Calculated properties

| compound | space group | system | functional | remark | calculated band gap Eg [eV] | observed |
|---|---|---|---|---|---|---|
| Cu3In | P6_3/mmc, no. 194 | - | HSE06 | - | 0.0 | - |
| Rh2Ta | Cmmm, no. 65 | (100) facet, thickness t = 7.8 Å | BEEF-vdW | - | 0.0 | - |
| IrPt | I4_1/amd, no. 141 | (001) facet, thickness t = 11.6 Å | LDA | - | 0.0 | - |
| N2NiY2 | I4/mmm, no. 139 | - | PBEsol+DMFT | - | 0.0 | - |
| CaP4Sr2 | Fdd2, no. 43 | (010) facet, thickness t = 8.6 Å | GW (G₀W₀@PBEsol) | - | 2.1 | - |
| Mn2FeGa | Fm-3m | - | rVV10 | - | 0.0 | - |
| CdI2-type CaI2 | P-3m1, no. 164 | - | HSE06+D3 | - | 4.7 | band gap 6.0 eV |
| BiPd5Se2 | I4/mmm, no. 139 | 2D form, layer number N = 1 | HSE06+D3(BJ) | - | 0.0 | - |
| Au3SbBi2 | - | (100) film, about 14 Å thick ({11-20} on the underlying hexagonal axes), with As for the outermost Bi | HSE06 | - | 0.0 | - |
| CdCl2FK | P2_1/m, no. 11 | - | HSE06 | - | 5.3 | - |
| AlP3Si | Pnma, no. 62 | (100) facet, thickness t = 8.8 Å | MS0 | doubtful: the cells may differ in a second way, such as a distortion that only some of them made, so their differences needn't come from the stated change | 1.0 | - |
| Bi3Sr2 | Immm, no. 71 | - | HSE06 | - | 0.0 | - |
| GaHf2Ni2 | - | (101)-oriented film, slab thickness of about 12 Å, surface indexed in the ordered cell | r²SCAN | - | 0.0 | - |
| AgNi2Si | - | (110)-oriented film, slab thickness of about 8 Å, surface indexed in the ordered cell | PBEsol | - | 0.0 | - |
| Ni5PPt6 | Immm, no. 71 | (010) facet, thickness t = 10.4 Å | HSE06 | - | 0.0 | - |
| La4Pt4Sr | - | (100)-oriented film, ~10 Å thick, indexed on the ordered crystal's axes, outermost La replaced by Y | PBEsol | - | 0.0 | - |